{"compound": "NiSi2", "space_group": "Fm-3m", "system": "free-standing 0.62 nm thick (111) film, 6 atomic layers, both faces Si-terminated and cut 0.78 Å above the next Ni layer, with 8 Cl atoms/nm² adsorbed in an ordered layer on the top face, 300 K, current along [1-21]", "method": "DFT (r2SCAN)", "remark": "not checked against measurements", "ballistic conductance divided by width (G_b/W) [G₀/nm]": 5.56, "ballistic conductance normalised to cross-sectional area [×10¹⁵ S/m²]": 0.694, "ballistic G/A as a fraction of the bulk value": 1.21, "σ/σ_bulk (same constant τ)": 1.16}